First-principles data

LiWRu2 [Fm-3m] by r2SCAN -> C$_{44}$ 89.82 GPa, ν (Hill average) 0.327, longitudinal wave velocity of the polycrystalline aggregate 5.464 km/s, aggregate shear-wave velocity V$_{S}$ 2.771 km/s, θ$_{D}$ from elastic constants 387.4 K
ordered CdS$_{0.5}$Se$_{0.5}$ [P-4m2], +4.5% equibiaxial strain in (001) by PBEsol -> lowest optical phonon frequency at Γ (imaginary shown as negative) 49.54 cm-1
ordered Ba$_{0.5}$Sr$_{0.5}$TiO$_{3}$ [Amm2] by PBE -> volume 12.9 Å³ per atom
NiVSi [F-43m] by PBEsol -> formation energy per atom -0.36 eV per atom
NiCoHfSi$_{2}$ [C2] by SevenNet-0 (machine-learned potential) -> bulk modulus B 175 GPa
A15 V3Si [Pm-3n], +3% biaxial strain in the (001) plane by LDA -> D(E) averaged from about 0.2 eV below to about 0.2 eV above E$_{F}$ 1.235 states/eV per atom, total energy per atom referenced to zero strain 18.34 meV/atom, mean in-plane stress σ$_{∥}$ (positive = tensile) 9.429 GPa
NbTaO$_{5}$ [Pmm2], -1% [001] uniaxial strain by PBE -> a 3.859 Å, b 13.10 Å, c 3.912 Å, mass per unit volume 5.943 g/cc, avg. NN distance r$_{NN}$ 1.896 Å, d$_{min}$(Ta–first shell) 1.875 Å
rock-salt CdTe by PBEsol -> mass per unit volume 7.435 g/cc, a 5.985 Å, ⟨d$_{NN}$⟩ (Cd site, 6-fold coordination) 2.993 Å; vs experimental value: CdTe (F-43m): density 5.86 g/cm³ (300 K)
Ti$_{2}$SnPb$_{3}$O$_{9}$ [P4/mmm] by PBEsol0 -> calculated electronic band gap 3.64 eV
SnTaCa$_{2}$O$_{6}$ [P4/mmm], at 10 gigapascals by PBE -> D(E) averaged from about 0.2 eV below to about 0.2 eV above E$_{F}$ 0.378 states/eV per atom
ordered In$_{0.75}$Ga$_{0.25}$Se$_{0.75}$S$_{0.25}$ [P3m1] by r²SCAN+rVV10 -> calculated E$_{g}$ (direct) 0.927 eV
ReTaS$_{2}$Se$_{2}$ [P3m1] by r2SCAN -> calculated electronic band gap 0.00 eV
Ru$_{3}$LaAs$_{2}$ [P6/mmm], -0.8% equibiaxial strain in (0001) by MACE-MPA-0 (machine-learned potential) -> total energy per atom referenced to zero strain 1.855 meV/atom, mean in-plane stress σ$_{∥}$ (positive = tensile) -2.112 GPa
ordered Na$_{0.5}$Li$_{0.5}$GeTaO$_{5}$ [C2], at 4 gigapascals by PBEsol -> a 6.409 Å, b 8.914 Å, c 7.273 Å, mass per unit volume 6.086 g/cc, avg. NN distance r$_{NN}$ 1.844 Å, d$_{min}$(Ta–first shell) 1.938 Å
InTaPCl, 2D sheet by HSEsol -> calculated electronic band gap 0.00 eV
Sn2CSi [P-4m2] by BLYP -> volume 23.8 Å³ per atom